With r²SCAN+U, we obtain for MgCoO3 [P-1] a bulk modulus B of 184 GPa.

With r2SCAN, we obtain for TlSc₈Se₃S₉ [#164] a bulk modulus B of 29 GPa.

With r2SCAN, we obtain for zirconium tungsten phosphate (Zr₂WO₄(PO₄)₂) [#60] a bulk modulus B of 67 GPa. In experiments on Zr2WO4(PO4)2 (Pbcn), the bulk modulus is 61.3 GPa (298 K).

With r²SCAN+rVV10, we obtain for InSn2Te2I [Cmcm] a bulk modulus B of 25 GPa.

With r²SCAN+rVV10, we obtain for Li₆GeTe [#141] a bulk modulus B of 32 GPa.

Calculations on ZnInSbTe [#31] with r2SCAN yield a bulk modulus B of 45 GPa.

Calculations on CoVO4 [Cmcm] with r2SCAN yield a bulk modulus B of 123 GPa.

With r2SCAN, we obtain for MgCd₃Te₄ [#160] a bulk modulus B of 40 GPa.

Calculations on Ca₉Re₁₀O₄₀ [#82] with r2SCAN yield a bulk modulus B of 69 GPa.

Calculations on RuAlSb [#64] with r²SCAN+rVV10 yield a bulk modulus B of 127 GPa.

Calculations on Sc₂In₂N [#166] with r2SCAN yield a bulk modulus B of 91 GPa.

Calculations on Ba2Ca5AgW8O32 [P1] with r²SCAN+U+rVV10 yield a bulk modulus B of 81 GPa.

Calculations on CsNi₁₆Al₁₀Te₂ [#123] with PBEsol yield a bulk modulus B of 92 GPa.

Calculations on Zr2GaSi2Sb [Cmcm] with r2SCAN yield a bulk modulus B of 114 GPa.

Calculations on Tm₆AgTe₂ [#189] with r2SCAN yield a bulk modulus B of 66 GPa.

With r2SCAN, we obtain for Hg3Hf6N4 [R-3m] a bulk modulus B of 170 GPa.